{"compound": "Zn2Au4CuMg", "space_group": "R-3m", "method": "DFT (r2SCAN)", "nearest-neighbour Cu–Au distance [Å]": 2.64, "nearest-neighbour Au–Zn distance [Å]": 2.69, "nearest-neighbour Mg–Au distance [Å]": 2.76}
{"compound": "Pt9VTi2", "space_group": "P4/mmm", "method": "DFT (r2SCAN)", "nearest-neighbour Ti–Pt distance [Å]": 2.74, "shortest Pt–Pt bond length [Å]": 2.76, "nearest-neighbour V–Pt distance [Å]": 2.77}
{"compound": "ZnFeZr3", "space_group": "Fmmm", "method": "DFT (r2SCAN)", "shortest Zn–Zn bond length [Å]": 2.32, "nearest-neighbour Zr–Fe distance [Å]": 2.62}
{"compound": "UCaLiS4", "space_group": "Imma", "method": "r2SCAN+rVV10", "nearest-neighbour Li–S distance [Å]": 2.47, "nearest-neighbour U–S distance [Å]": 2.55, "nearest-neighbour Ca–S distance [Å]": 2.79}
{"compound": "caesium hydroxide (CsOH)", "space_group": "Pnma", "method": "DFT (r2SCAN)", "nearest-neighbour O–H distance [Å]": 0.97, "nearest-neighbour Cs–O distance [Å]": 3.06}
{"compound": "Sn4RbS8", "space_group": "C2/m", "method": "r2SCAN+rVV10", "nearest-neighbour Sn–S distance [Å]": 2.58, "nearest-neighbour Rb–S distance [Å]": 3.37}
{"compound": "Cd2OSe", "space_group": "Cmc21", "method": "DFT (r2SCAN)", "nearest-neighbour Cd–O distance [Å]": 2.15, "nearest-neighbour Cd–Se distance [Å]": 2.67}
{"compound": "PuYTl2S4", "space_group": "P2/m", "method": "r2SCAN+rVV10", "nearest-neighbour Y–S distance [Å]": 2.75, "nearest-neighbour Pu–S distance [Å]": 2.79, "nearest-neighbour Tl–S distance [Å]": 3.20}
{"compound": "Ba2C2I", "space_group": "P-1", "method": "r2SCAN+rVV10", "shortest C–C bond length [Å]": 1.28, "nearest-neighbour Ba–C distance [Å]": 2.76, "nearest-neighbour Ba–I distance [Å]": 3.59}
{"compound": "FeZr2Sc", "space_group": "Pnma", "method": "DFT (r2SCAN)", "nearest-neighbour Sc–Fe distance [Å]": 2.55, "nearest-neighbour Zr–Fe distance [Å]": 2.55}
{"compound": "MgPbS2", "space_group": "R-3m", "method": "DFT (r2SCAN)", "nearest-neighbour Mg–S distance [Å]": 2.67, "nearest-neighbour Pb–S distance [Å]": 2.96}
{"compound": "C4H14N2O11S2U", "space_group": "C2/c", "method": "r2SCAN+rVV10", "nearest-neighbour H–O distance [Å]": 0.98, "nearest-neighbour N–H distance [Å]": 1.03, "nearest-neighbour H–C distance [Å]": 1.09, "nearest-neighbour O–S distance [Å]": 1.45, "nearest-neighbour U–O distance [Å]": 1.79}
{"compound": "Al3CoGd3Ge2", "space_group": "P-62m", "method": "DFT (r2SCAN)", "nearest-neighbour Co–Al distance [Å]": 2.63, "nearest-neighbour Al–Ge distance [Å]": 2.77, "nearest-neighbour Gd–Co distance [Å]": 2.79}
{"compound": "ZnAg4Y", "space_group": "C2/m", "method": "DFT (r2SCAN)", "shortest Zn–Zn bond length [Å]": 2.51, "nearest-neighbour Ag–Zn distance [Å]": 2.60, "nearest-neighbour Y–Ag distance [Å]": 2.98}
{"compound": "Al5Ru6Hf", "space_group": "Immm", "method": "DFT (r2SCAN)", "nearest-neighbour Ru–Al distance [Å]": 2.58, "nearest-neighbour Hf–Ru distance [Å]": 2.67}
{"compound": "MoV6Si", "space_group": "Pm-3", "method": "DFT (r2SCAN)", "shortest V–V bond length [Å]": 2.36, "nearest-neighbour V–Si distance [Å]": 2.65, "nearest-neighbour V–Mo distance [Å]": 2.66}